Simulation summary

formula & space group & case & functional & remark & result \\
\hline
beta-gallium oxide & C2/m, No. 12 & Ca$_{Ga}$-V$_{Ga}$, Ga sites with 4 O ligands, mean bond length 1.84 Å, and 4 O ligands, mean bond length 1.84 Å, net spin moment 4 μB when the charge is +2 and 3 μB when it is +1, metastable geometry at charge +1 & DD-r2SCAN & it has rearranged away from the named sites; one charge is never the lowest (negative U); the same atoms are lower as another defect; the spin is unsure; such values missed their lab check & emission FWHM at 0 K for electron capture in charge state +2 0.59 eV \\
silicon-I & - & Ga$_{Si}$-Mn$_{i}$, overall spin moment 5 μB when the defect charge is +1, 4 μB when it is 0 & DD-r2SCAN & such values missed their lab check & emission FWHM at 0 K for electron capture in charge state +1 0.09 eV; photoluminescence linewidth at 0 K for recombination of a valence-band hole with the defect in charge state 0 0.11 eV \\
baddeleyite-type hafnium oxide & - & Ca$_{Hf}$-F$_{i}$, spin-polarized, total moment 1 μB at charge state -2 and 0 μB at charge state -3, not the lowest-energy structure but a metastable one at charge state -2 & DD-r2SCAN & one charge is never the lowest (negative U); such values missed their lab check & emission FWHM at 0 K for electron capture in charge state -2 0.63 eV \\
C & Fd-3m & Li on C's site, net spin 3 μB at charge 0 and 2 μB at charge -1 & HISS & the spin is unsure; a lower electronic state was found; such values missed their lab check & emission FWHM at 0 K for electron capture in charge state 0 0.28 eV; photoluminescence linewidth at 0 K for recombination of a valence-band hole with the defect in charge state -1 0.17 eV \\
4H-silicon carbide & P6$_{3}$mc, No. 186 & C$_{Si}$-Cl$_{C}$, C at the h site, Si at the k site, total moment 1 μB for q = +2 and 0 μB for q = +1, metastable geometry for q = +2 & HSE06 & such values missed their lab check & emission FWHM at 0 K for electron capture in charge state +2 0.34 eV; photoluminescence linewidth at 0 K for recombination of a valence-band hole with the defect in charge state +1 0.56 eV \\
wurtzite gallium nitride & P6$_{3}$mc, No. 186 & Be$_{Ga}$-Zn$_{Ga}$, overall spin moment 1 μB when the defect charge is -1, 0 μB when it is -2 & HISS & the pair isn't bound at some charges; such values missed their lab check & emission FWHM at 0 K for electron capture in charge state -1 0.49 eV; photoluminescence linewidth at 0 K for recombination of a valence-band hole with the defect in charge state -2 0.36 eV \\
alpha-Al2O3 & R-3c & interstitial Mo, net spin 1 μB at charge +5 and 2 μB at charge +4 & r2SCAN & the same atoms are lower as another defect; an unsure charge correction; one charge would lose its carrier to a band; such values missed their lab check & emission FWHM at 0 K for electron capture in charge state +5 0.72 eV \\